{"formula": "ferroelectric orthorhombic (Pca2_1) ZrO2(111) sandwiched between short-circuited Au(111) electrodes", "case": "6 cation planes thick, fcc Au strained to fit the film, abrupt single-domain model, polarization counted from cubic fluorite", "xc": "HSE06 band edges on the r2SCAN+rVV10 line-up", "remark": "this method missed its lab check; the electrode is strained by up to 6.8%; an electrode reconstructed", "electron barrier height for polarization directed away from the interface [eV]": 2.58, "electron SBH at the interface on the head side of the polarization vector [eV]": 2.26, "hole Schottky barrier height with polarization pointing away from the interface [eV]": 2.98, "hole barrier Φh at the interface with positive bound polarization charge [eV]": 3.29}
{"formula": "wurtzite ZnO(0001) capacitor with shorted WSi2(110) electrodes", "case": "8 cation planes thick, tetragonal WSi2 strained to fit the film, abrupt single-domain model", "xc": "r2SCAN+rVV10", "remark": "the same calculation in HSE06 missed its lab check; the electrode is strained by up to 5.8%; carriers spilled into the film in r2SCAN+rVV10, so barriers and fields reflect a pinned band edge, not the interface", "electron barrier height for polarization directed away from the interface [eV]": -0.86, "electron SBH at the interface on the head side of the polarization vector [eV]": 0.30, "hole Schottky barrier height with polarization pointing away from the interface [eV]": 2.05, "hole barrier Φh at the interface with positive bound polarization charge [eV]": 0.88}
{"formula": "short-circuited Ru(0001)/ZrO2(111)/Ru(0001) capacitor with a polar Pca2_1 film", "case": "6 cation planes thick, hcp Ru strained to fit the film, abrupt single-domain model, polarization counted from cubic fluorite, with 1/2 F added for each outermost cation at its top interface, polarized away from the top interface", "xc": "RPBE on r2SCAN+rVV10 geometries", "remark": "the same calculation in HSE06 missed its lab check", "electron barrier height for polarization directed away from the interface [eV]": 1.48, "electron SBH at the interface on the head side of the polarization vector [eV]": 1.69, "hole Schottky barrier height with polarization pointing away from the interface [eV]": 2.47, "hole barrier Φh at the interface with positive bound polarization charge [eV]": 2.27}
{"formula": "a shorted capacitor of tetragonal (P4mm) BaTiO3 (001) on SrO-ended SrRuO3(001) and under Pt(001)", "case": "17 cation planes thick, ending in TiO2, cubic perovskite SrRuO3 and fcc Pt strained to fit the film, abrupt single-domain model, polarized away from the top interface", "xc": "PBEsol on r2SCAN+rVV10 geometries", "remark": "the same calculation in HSE06 missed its lab check; sensitive to spin; a band edge is near the Fermi level in r2SCAN+rVV10, so carriers may spill into the film", "electron barrier height for polarization directed away from the interface [eV]": 0.26, "electron SBH at the interface on the head side of the polarization vector [eV]": 0.00, "hole Schottky barrier height with polarization pointing away from the interface [eV]": 1.56, "hole barrier Φh at the interface with positive bound polarization charge [eV]": 1.82}
{"formula": "metal-ferroelectric-metal stack of (001)-oriented P4mm BaTiO3 and Pt(001) electrodes at zero bias", "case": "17 cation planes thick, ending in BaO, fcc Pt strained to fit the film, abrupt single-domain model, with Ca in place of all the outermost cations at its top interface, polarized away from the top interface", "xc": "HSE06 band edges on the r2SCAN+rVV10 line-up", "remark": "this method missed its lab check", "electron barrier height for polarization directed away from the interface [eV]": 1.30, "electron SBH at the interface on the head side of the polarization vector [eV]": 1.52, "hole Schottky barrier height with polarization pointing away from the interface [eV]": 2.04, "hole barrier Φh at the interface with positive bound polarization charge [eV]": 1.82}
{"formula": "Pca2_1 Hf0.5Zr0.5O2(001) ferroelectric capacitor with TaC(110) top and bottom electrodes in short circuit", "case": "8 cation planes thick, ordered alloy, rock-salt TaC strained to fit the film, abrupt single-domain model, polarization counted from cubic fluorite", "xc": "RPBE on r2SCAN+rVV10 geometries", "remark": "the same calculation in HSE06 missed its lab check", "electron barrier height for polarization directed away from the interface [eV]": 1.83, "electron SBH at the interface on the head side of the polarization vector [eV]": 0.71, "hole Schottky barrier height with polarization pointing away from the interface [eV]": 2.28, "hole barrier Φh at the interface with positive bound polarization charge [eV]": 3.41}
{"formula": "short-circuited TiN(111)/Hf0.5Zr0.5O2(001)/TiN(111) capacitor with a polar Pca2_1 film and Ti-terminated electrodes", "case": "8 cation planes thick, ordered alloy, rock-salt TiN strained to fit the film, single domain, polarization counted from cubic fluorite, with Si in place of all the outermost cations at its top interface, polarized away from the top interface", "xc": "r2SCAN+rVV10", "remark": "the same calculation in HSE06 missed its lab check; an interface reacted; the film became distorted at an interface", "electron barrier height for polarization directed away from the interface [eV]": 1.53, "electron SBH at the interface on the head side of the polarization vector [eV]": 0.33, "hole Schottky barrier height with polarization pointing away from the interface [eV]": 3.08, "hole barrier Φh at the interface with positive bound polarization charge [eV]": 4.28}
{"formula": "a shorted capacitor of polar (Pca21) Hf0.5Zr0.5O2 (001) between Nb(001) electrodes", "case": "8 cation planes thick, ordered alloy, bcc Nb strained to fit the film, abrupt single-domain model, polarization counted from cubic fluorite", "xc": "HSE06 band edges on the r2SCAN+rVV10 line-up", "remark": "this method missed its lab check", "electron barrier height for polarization directed away from the interface [eV]": 1.81, "electron SBH at the interface on the head side of the polarization vector [eV]": 1.49, "hole Schottky barrier height with polarization pointing away from the interface [eV]": 3.95, "hole barrier Φh at the interface with positive bound polarization charge [eV]": 4.28}
{"formula": "a shorted capacitor of wurtzite Al0.67Sc0.33N (0001) on Al(111) and under Ru(0001)", "case": "8 cation planes thick, ordered alloy with zigzag chains of the rarer cation, fcc Al and hcp Ru strained to fit the film, abrupt single-domain model, polarized away from the top interface", "xc": "LDA on r2SCAN+rVV10 geometries", "remark": "the same calculation in HSE06 missed its lab check", "electron barrier height for polarization directed away from the interface [eV]": 1.02, "electron SBH at the interface on the head side of the polarization vector [eV]": 0.69, "hole Schottky barrier height with polarization pointing away from the interface [eV]": 1.65, "hole barrier Φh at the interface with positive bound polarization charge [eV]": 1.98}
{"formula": "metal-ferroelectric-metal stack of (001)-oriented P4mm KNbO3 and Pt(001) electrodes at zero bias", "case": "16 cation planes thick, ending in NbO2 below and KO above, fcc Pt strained to fit the film, abrupt single-domain model, polarized toward the top interface, reached by spontaneous reversal from the opposite polarity", "xc": "r2SCAN+rVV10", "remark": "the same calculation in HSE06 missed its lab check; a band edge is near the Fermi level in r2SCAN+rVV10, so carriers may spill into the film", "electron barrier height for polarization directed away from the interface [eV]": 0.04, "electron SBH at the interface on the head side of the polarization vector [eV]": 0.11, "hole Schottky barrier height with polarization pointing away from the interface [eV]": 1.94, "hole barrier Φh at the interface with positive bound polarization charge [eV]": 1.87}
{"formula": "a shorted capacitor of wurtzite Al0.67Sc0.33N (0001) between Pt(111) electrodes", "case": "8 cation planes thick, ordered alloy with zigzag chains of the rarer cation, fcc Pt strained to fit the film, single domain, with 1/3 O added for each outermost cation at its top interface, polarized away from the top interface", "xc": "spin-polarized r2SCAN+rVV10 on geometries relaxed without spin", "remark": "the same calculation in HSE06 missed its lab check; an interface reacted", "electron barrier height for polarization directed away from the interface [eV]": 1.51, "electron SBH at the interface on the head side of the polarization vector [eV]": 2.23, "hole Schottky barrier height with polarization pointing away from the interface [eV]": 1.91, "hole barrier Φh at the interface with positive bound polarization charge [eV]": 1.19}
{"formula": "short-circuited Re(0001)/HfO2(001)/Re(0001) capacitor with a polar Pca2_1 film", "case": "8 cation planes thick, hcp Re strained to fit the film, abrupt single-domain model, polarization counted from cubic fluorite", "xc": "PBEsol in Quantum ESPRESSO on r2SCAN+rVV10 geometries", "remark": "the same calculation in HSE06 missed its lab check; the electrode is strained by up to 5.3%", "electron barrier height for polarization directed away from the interface [eV]": 1.28, "electron SBH at the interface on the head side of the polarization vector [eV]": 2.53, "hole Schottky barrier height with polarization pointing away from the interface [eV]": 3.21, "hole barrier Φh at the interface with positive bound polarization charge [eV]": 1.96}